Simulation summary

## In₆NP₂As₃ (P3m1), +2% biaxial strain in the (0001) plane
LC-ωPBE results
volume per atom: 24.5 A^3/atom

## inverse spinel magnesium orthotitanate (Imma)
HSE06 results
calculated Eg (direct): 4.444 eV
energy relative to the Fd3̄m phase: 19.91 meV per atom

## Mo₂IrNi (Pmmm)
r2SCAN results
volume per atom: 13.9 A^3/atom

## Rb₅NaS₂Te (P4/mmm)
HISS results
electron effective mass: 0.41 m₀

## TaMoSi₂P₂ (P4mm)
AM05 results
heat of formation: -0.60 eV per atom

## Ir₃Co (Pm3̄m)
HSE12s results
remark: doubtful: a missing or small moment may come from starting with too little spin, or none; without LO-TO splitting
highest-frequency Γ mode without LO–TO splitting: 207 1/cm

## AgInGeTe₄ (I4̄)
MS-B86bl results
volume per atom: 35.3 A^3/atom

## Mg₂CdZn₂Se₅ (I4̄m2)
PBEsol results
volume per atom: 24.9 A^3/atom

## In₂SSe₂ (Cm)
r2SCANh results
calculated E_gap: 1.80 eV

## RbSrSbCl₆ (P312)
PBEsol results
remark: without LO-TO splitting
highest-frequency Γ mode without LO–TO splitting: 240 1/cm

## ZrAuAg2 (Pmm2)
PBEsol results
volume per atom: 18.0 A^3/atom

## AgCuNi₂O₄ (P6̄m2)
PBEsol results
polycrystalline transverse sound velocity: 2.386 km s⁻¹
Debye characteristic temperature from elastic data: 365.6 K